First-principles data

crystal & space group & system & theory & result \\
\hline
GaBiTe$_2$ & R$\bar{3}$m, #166 & - & MS0 & onset of strong absorption (10 per μm) 0.523 eV; reflectance at 589 nm 76.68 %; refractive index at 589 nm 3.283; extinction coefficient at 589 nm 6.162; refractive index at 193 nm 1.880; extinction coefficient at 193 nm 1.625 \\
α-AgGaO2 & R-3m & - & hybrid DFT (HSE06) & onset of strong absorption (10 per μm) 4.483 eV; reflectance at 589 nm 16.18 %; refractive index at 589 nm 2.346; extinction coefficient at 589 nm 0.000; refractive index at 193 nm 2.105; extinction coefficient at 193 nm 2.022 \\
Li$_2$SrPbAs$_2$ & P$\bar{3}$m1, #164 & constrained to the Li$_2$SrPbSb$_2$ lattice & DFT (r2SCAN) & onset of strong absorption (10 per μm) 1.271 eV; reflectance at 589 nm 58.38 %; refractive index at 589 nm 5.135; extinction coefficient at 589 nm 3.423; refractive index at 193 nm 1.200; extinction coefficient at 193 nm 1.687 \\
ScCuO$_2$ & C2/m, #12 & - & mBJ & onset of strong absorption (10 per μm) 2.560 eV; reflectance at 589 nm 19.05 %; refractive index at 589 nm 2.549; extinction coefficient at 589 nm 0.001; refractive index at 193 nm 2.208; extinction coefficient at 193 nm 0.764 \\
tetragonal RbInF2Cl2 & P4/mmm & constrained to the CsInF2Cl2 lattice & TM & onset of strong absorption (10 per μm) 4.985 eV; reflectance at 589 nm 6.345 %; refractive index at 589 nm 1.673; extinction coefficient at 589 nm 0.000; refractive index at 193 nm 1.721; extinction coefficient at 193 nm 0.317 \\
lead bismuth oxyiodide & I4mm, #107 & - & rMGGAC & onset of strong absorption (10 per μm) 3.246 eV; reflectance at 589 nm 20.30 %; refractive index at 589 nm 2.640; extinction coefficient at 589 nm 0.000; refractive index at 193 nm 2.047; extinction coefficient at 193 nm 2.030 \\
LuSeCl & F-43m & - & DD-r2SCANH & onset of strong absorption (10 per μm) 4.571 eV; reflectance at 589 nm 15.97 %; refractive index at 589 nm 2.331; extinction coefficient at 589 nm 0.000; refractive index at 193 nm 3.023; extinction coefficient at 193 nm 1.610 \\
CaMg$_2$NSb & P4/mmm, #123 & - & mTASK & onset of strong absorption (10 per μm) 2.148 eV; reflectance at 589 nm 25.98 %; refractive index at 589 nm 3.005; extinction coefficient at 589 nm 0.448; refractive index at 193 nm 1.638; extinction coefficient at 193 nm 2.246 \\
NaAuF$_2$ & P6$_3$/mmc, #194 & constrained to the NaAgF$_2$ lattice & DFT (r2SCAN) & onset of strong absorption (10 per μm) 2.709 eV; reflectance at 589 nm 13.24 %; refractive index at 589 nm 2.131; extinction coefficient at 589 nm 0.147; refractive index at 193 nm 1.781; extinction coefficient at 193 nm 0.685 \\
Pb$_6$SiO$_8$ & F$\bar{4}$3m, #216 & constrained to the Sn$_6$SiO$_8$ lattice & DFT (r2SCAN) & onset of strong absorption (10 per μm) 3.355 eV; reflectance at 589 nm 17.87 %; refractive index at 589 nm 2.465; extinction coefficient at 589 nm 0.000; refractive index at 193 nm 1.551; extinction coefficient at 193 nm 1.548 \\
CsKMgSe2 & I-4m2 & - & r2SCAN+rVV10 & onset of strong absorption (10 per μm) 3.179 eV; reflectance at 589 nm 15.91 %; refractive index at 589 nm 2.327; extinction coefficient at 589 nm 0.008; refractive index at 193 nm 1.627; extinction coefficient at 193 nm 1.336 \\
2H-YCuO2 & P63/mmc & - & hybrid DFT (HSE06) & onset of strong absorption (10 per μm) 4.168 eV; reflectance at 589 nm 11.22 %; refractive index at 589 nm 2.007; extinction coefficient at 589 nm 0.000; refractive index at 193 nm 1.642 \\